Calculated properties

When Se_B in AlB2-type MnB₂ [No. 191] (1 out of 16) is calculated with r2SCAN, the lattice constant a is 3.074 Å, the lattice constant c is 3.296 Å, the mean distance from the doped site to its 3 nearest neighbours is 2.011 Å and the change in volume per atom is 14.08 %.
When tantalum-site vanadium in Mo₃WTa [No. 107] (dopant: V, 20%) is calculated with r2SCAN+SOC, the density of states within about 0.4 eV of the Fermi level is 0.418 states/eV per atom.